{"compound": "Li2AgAuS2", "space_group": "C2/m, no. 12", "method": "rev-vdW-DF2", "remark": "doubtful: it includes the strain energy of another functional's geometry", "LiAgS–LiAuS mixing energy (Cmme endmembers as reference) [meV/atom]": -12.59}